Compound, System, Theory, Remark, Result
an N vacancy near the interface of SiO2 on the polar faces of Al0.25Ga0.75N, "3.9 Å into the Al0.25Ga0.75N from interface 1, the metal face, (0001), of Al0.25Ga0.75N against SiO2, total charge +1, reaction: the N vacancy + H2 → 2 H on its cations", DFT-HSE06, "one path at one site in one model; the H2 is bound to the site; an end point may not be fully relaxed; the climb out of an intermediate well exceeds this barrier; more than one step, with one saddle converged; not checked against measurements", ETS − EIS 0.03 eV
O vacancy close to the Ge(001)/SiO2 interface, "0.5 Å into the amorphous SiO2 from interface 1, total charge 0, reaction: Si-Ge + H2O → Si-OH + H-Ge", HISS, "one path at one site in one model; may include a change elsewhere in the stack; more than one step, with one saddle converged; not checked against measurements", "ETS − EIS 1.01 eV; back-reaction barrier, Eb,rev 1.58 eV"